Simulation summary

When AlO3Ti in Pnma (+4.5% biaxial strain in the (001) plane) is calculated with PBEsol, the calculated Eg is 0.00 eV.

We ran DD-r²SCANH on C2H6Hg in P21/c and found that its calculated Eg is 6.56 eV.

When SbAs3Te6 in P21/m (+3.6% biaxial strain in the (001) plane, other dimensions held) is calculated with HSE06, the calculated Eg is 0.68 eV.

We ran MS2 on lanthanum yttrium oxide (LaYO3) in P-6m2 and found that its calculated Eg is 2.02 eV.

When Au3CuLa2Sb4 in P-4m2 is calculated with r²SCAN, the calculated Eg is 0.00 eV.

We ran HSE06 on Ga4SSe5 in C2/m and found that its calculated Eg is 0.00 eV.

We ran HSEsol on Ru6Ta5W in Immm and found that its calculated Eg is 0.00 eV.

We ran HSE06 on CoNi4Al5 in P3m1 (at 4 GPa) and found that its calculated Eg is 0.00 eV.